Calculated properties

Calculations on Cs2HgSnTe4 (cesium mercury tin telluride) (C2/c) with r2SCAN+rVV10 yield a volume per atom of 42.8 Å^3/atom.